## interstitial C solute at the asymmetric 53° boundary with planes (12 -10 -2 3) and (-4 -6 10 13) in hcp Ru, position 2 in the MLIP stability order of 123 sites (most stable = 1), coverage of 0.77 solute atoms per nm²
PBEsol + Landauer transport results
remark: the same calculation in r2SCAN missed its lab check on pure metals' clean boundaries
increase in resistance-area product over the clean boundary: -0.008 fΩ m²
area-specific resistance: 0.779 fΩ m²
mean reflection probability, electrons incident from (12 -10 -2 3) grain: 51.5 %
mean reflection probability, electrons incident from (-4 -6 10 13) grain: 58.8 %
Landauer conductance divided by cross-sectional area: 0.7077 ×10¹⁵ S/m²

## amorphous In-Ga-Zn oxide (In:Ga:Zn = 1:3:6), O atom (bonded to 1 In and 2 Zn at 1.95 to 2.03 Å), defect-free, quenched sample 4
LAK on r²SCAN geometries results
remark: such values missed their lab check; a learned potential made the glass
NQCC C_Q for ¹⁷O: 5.75 MHz

## Cr(111)/wz-Al₀.₇₅Sc₀.₂₅N(0001)/Cr(111) heterostructure under short-circuit conditions, 8 cation planes thick, ordered alloy with zigzag chains of the rarer cation, bcc Cr strained to fit the film, abrupt single-domain model, planes counted from the interface that the polarization points away from
r²SCAN+rVV10 results
remark: not checked against measurements; the electrode is strained by up to 7.1%; an electrode reconstructed
layer-resolved out-of-plane cation–anion polar shift (cation layer 1): 0.51 Å
layer-resolved out-of-plane cation–anion polar shift (cation layer 2): 0.54 Å
layer-resolved out-of-plane cation–anion polar shift (cation layer 3): 0.55 Å
layer-resolved out-of-plane cation–anion polar shift (cation layer 4): 0.55 Å
layer-resolved out-of-plane cation–anion polar shift (cation layer 5): 0.54 Å
layer-resolved out-of-plane cation–anion polar shift (cation layer 6): 0.54 Å

## substitutional N on the O site in amorphous In-Zn-O (In:Zn = 1:3), O site, d(O–Zn) = 1.96, 1.96, 1.99 Å and d(O–In) = 2.18 Å in the defect-free cell
HSE06 (relaxed in HSE06) results
remark: a learned potential made the glass; not checked against measurements, and a related check on crystals missed; the RPA puts such levels lower in energy; one site in one model; may include the glass's own relaxation
transition level ε(+1/−1) measured down from the CBM: 0.66 eV

## bare W(110) surface, reaction Mo(CO)6 → Mo(CO)5* + CO* at a full inhibitor layer of trimethoxy(propyl)silane (bound by Si(nPr)(OMe)3 → SiC5H13O2* + CH2O* + ½ H2; 2.0 per nm²), less one molecule per cell,, 10 Pa gas pressure, 1.48 nm² cell
transition-state theory on r²SCAN+rVV10 results
remark: not checked against measurements; from a constrained structure, not a true saddle; the reference layer relaxed to a lower form; with estimated vibrations
lg(r_net / s⁻¹) per site, competing pathways excluded, T = 150 °C: 4.2
lg(r_net / s⁻¹) per site, competing pathways excluded, T = 250 °C: 4.2
lg(r_net / s⁻¹) per site, competing pathways excluded, T = 350 °C: 4.1

## Sr-Pd-Cd compound SrPdCd₂ [Cmcm], crystal structure from r2SCAN, cell edges a, c, b in order of increasing length
r²SCAN results
Sharvin conductance per unit area through the (111) plane: 0.510 ×10¹⁵ S/m²

## rhombohedral germanium(II) telluride, Mo at the Ge position
DD-RSH-CAM results
remark: a further charge may be stable; this method missed its lab check
max. stable charge state q: 1 e
q_min (lowest stable charge state): 0.00 e

## β-Si3N4(0001) with 6.0 NH2 and 6.0 NH per nm², etch step (*N)2SiF2 + Cl2(g) → (*N)SiClF2 + *NCl (Cl2 breaking the Si-N back bond; once the site has reacted with 1 HF; the site also has a dative bond to *NH2), 1.50 nm² cell
r²SCAN+rVV10 results
product-state length of the new Si-Cl bond: 2.38 Å
product-state length of the new N-Cl bond: 1.77 Å

## RhSi (rhodium monosilicide) [Pnma], freestanding 0.64 nm (001) film, 8-atomic-layer slab, both surfaces Si-terminated, unrelaxed spacing of 0.93 Å to the subsurface Rh layer, T = 300 K, transport along [010]
RPBE on rescaled r²SCAN geometries results
remark: not checked against measurements
ballistic conductance normalised to width: 4.09 G₀/nm
specific ballistic conductance Gb/A: 0.492 ×10¹⁵ S/m²
ballistic conductance per unit area normalised by its bulk value: 1.35
relative conductivity σ/σ_bulk (constant-τ approximation, same τ for both): 1.46

## shorted PbTiO₃-based FeCAP (P4mm phase, (001) orientation) with Pt(001) electrodes, 13 cation planes thick, ending in PbO, fcc Pt strained to fit the film, abrupt single-domain model, planes counted from the interface that the polarization points away from
r²SCAN+rVV10 results
remark: not checked against measurements
PDOS of cation plane 13 at the Fermi level: 0.066 per eV per cation

## α-cristobalite SiO₂(101) with a single-silanol density of 4.9 nm⁻², band of the antisymmetric C-H stretch of CH3 bonded to C (the higher in wavenumber of 2 such; 2 modes per cell) at the reacting site after the step O-H* + Hf(MeCp)2Me(OMe) → O-Hf(MeCp)2(OMe)* + CH4, 1.6 nm² surface cell
r²SCAN+rVV10 results
remark: not checked against measurements; the product may have lower forms
IR band intensity per simulation cell (electric field along the surface normal): 1.4 km/mol

## splitting of molecularly adsorbed H₂ into 2 H adatoms on Al/Sc-terminated Al₃Sc(111)
r²SCAN+rVV10//rev-vdW-DF2 results
remark: the same calculation in rev-vdW-DF2 missed its lab check; DFT didn't follow the whole path
reaction barrier measured from the adsorbed reactant: 0.43 eV
apparent activation energy relative to the gas-phase reactant: 0.13 eV

## gaseous PhCN, name: benzonitrile
binary-encounter-Bethe (BEB) theory on Hartree-Fock orbitals with an ωB97M-V threshold results
remark: not checked against measurements
electron-impact ionisation rate coefficient for Maxwellian electrons at kT = 2 eV: 3.2e-16 m³/s
electron-impact ionisation rate coefficient for Maxwellian electrons at kT = 3 eV: 2.6e-15 m³/s
electron-impact ionisation rate coefficient for Maxwellian electrons at kT = 5 eV: 1.7e-14 m³/s
electron-impact ionisation rate coefficient for Maxwellian electrons at kT = 10 eV: 9.2e-14 m³/s

## gaseous CHFCl, name: chlorofluoromethyl radical
binary-encounter-Bethe (BEB) theory on Hartree-Fock orbitals with an ωB97M-V threshold results
remark: not checked against measurements
position of the maximum in the electron ionisation cross-section: 86 eV

## hydroxylated m-ZrO₂(-111), bridging OH coverage 4.5 nm⁻², reaction Zr(NMe2)4 → Zr(NMe2)3* + NMe2* (Zr(NMe2)4 = tetrakis(dimethylamido)zirconium) at a full inhibitor layer of (dimethylamino)trimethylsilane (bound by SiMe3(NMe2) + H* → SiC3H9* + C2H7N; 3.0 per nm²), less one molecule per cell,, surface cell area 1.33 nm²
ωB97M-V//r²SCAN+rVV10 results
remark: not checked against measurements; other bonds change too
reaction energy from the separated reactants to the adsorbed products: -1.90 eV

## SiF₂CH₃* → SiFCH₃* + F* on the Si-terminated NiSi₂(111) surface
harmonic transition-state theory on rev-vdW-DF2 results
remark: this method missed its lab check on barriers
log10 of the forward rate constant in s⁻¹ at 200 °C: 2.5
log10 of the forward rate constant in s⁻¹ at 300 °C: 4.2
log10 of the forward rate constant in s⁻¹ at 400 °C: 5.4
log10 kb (s⁻¹ per site, unit coverages) at 300 °C: 7.0

## an NbOI2-type monolayer of NbOBr2, at -2% strain along the halogen-bridged axis with the other axis held, relaxed from a polar start
r²SCAN results
remark: not checked against measurements
valence-band maximum (VBM) vs. vacuum above the slab: -6.016 eV
energy of the conduction band bottom with the top-side vacuum level set to zero: -4.825 eV

## bare Si(100), with buckled dimers (p(2×2)), band of the twist of CH2 bonded to C and N (mixed with the wag of CH2 bonded to C and N; 4 modes per cell) at the reacting site after the step Hf(NEtMe)4 → Hf(NEtMe)3* + NEtMe*, 1.2 nm² cell
r²SCAN+rVV10 results
remark: the product may have lower forms
ω_harm (intensity-weighted mean): 1327 cm⁻¹

## amorphous SiOCN with 11% H (modelled as Si40O40N18C10H14), one CH4 molecule, at one cell's bottleneck, in a ring of 7 Si, 2 N and 5 O atoms, centred 1.83 Å from the nearest atom of the undisturbed glass, closest contact H to O 1.96 Å, at the transition state
r²SCAN+rVV10 results
remark: the glass is a bond-switching model
13th highest guest harmonic frequency in the frozen-host approximation: 340 cm⁻¹
14th highest guest harmonic frequency in the frozen-host approximation: 280 cm⁻¹

## CH₂C(CH₂)NH* → CH₂C(CH₂)N* + H* on the Si-terminated CoSi₂(111) surface
rev-vdW-DF2 results
stretched N-H bond length in the TS geometry (bond breaking): 1.51 Å
imaginary frequency of the transition state (magnitude, rigid slab): 1207 cm⁻¹
net adsorbate charge at the transition state from Bader analysis: -1.62 e
zero-point energy correction to the forward activation energy: -0.18 eV

## C-type yttrium sesquioxide, vacant Y site, charge 0, spin 1/2, on the Y site with 6 O at a mean 2.28 Å, about C2 symmetry, nucleus: O with 1 O at 1.32 Å and 2 Y at 2.57 to 2.61 Å, with the most spin, mean of 2 alike
DD-PBE0 on HSE06 geometries results
remark: the sign means little, as η is near 1
¹⁷O nuclear quadrupole coupling e²Qq/h: 15.0 MHz

## H₃O⁺-mediated In–N bond hydrolysis in In(OH)₂(H₂O)–NH₂ (InN cluster model) in aqueous solution, hydrolysis reaction, 3 additional explicit waters, etchant concentration 1 mol/L
r²SCAN-D4/SMD//B3LYP-D4 results
remark: this method missed its lab check; the change with temperature is unreliable; the metal has fewer neighbors than in many solids, so may react far more easily than its film; the metal may hold too few waters; ωB97M-V's barriers on metals are below measured ones
log10 of the reaction rate per bond in 1/s from the Eyring equation at 80 °C with 1 M etchant: 5.7
log10 of the reaction rate per bond in 1/s from the Eyring equation at 160 °C with 1 M etchant: 7.1

## Al on Zr's site in a stack of orthorhombic Hf0.5Zr0.5O2 between W(001) electrodes with 6.0 more O per nm², 7-fold O-coordinated site in o-Hf₀.₅Zr₀.₅O₂, 8.1 Å from the outer electrode plane at interface 1, 7.5×10¹³ cm⁻²
LAK results
remark: one site in one model; not checked against measurements
formation energy with EF pinned to the electrode's Fermi level, against fcc Al and hcp Zr: 2.11 eV

## L12 TiIr3 [Pm-3m]
r²SCAN + spin-orbit coupling results
remark: not checked against measurements
SF, summed over both spins: 35.4 Å⁻²
average Fermi velocity: 5.34 ×10⁵ m/s
density of states at the Fermi level: 0.679 states/(eV atom)